Computed values

r2SCAN+D3(BJ) predicts that monoclinic GaBrI2 (C2/m) has a CBM effective mass of 0.64 mₑ.